Simulation summary

With MACE-MPA-0 (machine-learned potential), we obtain for Hf3MoRu2 (space group P4/mmm) a volume of 18 A^3/atom.